DFT results

Crystal, Space group, System, Functional, Remark, Computed electronic band gap [eV]
rhombohedral CsLiTlBi, "R3m, rhombohedral", "(11-20) slab, 7.3 Å thick layer", optB88-vdW, -, 0.45
Fe10Si, -, "(100) film, about 10 Å thick, with Ru for the outermost Fe", GGA-PBEsol, -, 0.00
tetragonal GeSi2, "I41/amd, tetragonal", "(110) slab, 5.5 Å layer with hydrogen surface passivation", GGA-PBEsol, "doubtful: the cells may differ in a second way, such as a distortion that only some of them made, so their differences needn't come from the stated change", 1.82
Ba2MgAl2As4, C2/m, "(010) surface, 4.0 Å film", GGA-PBEsol, -, 1.25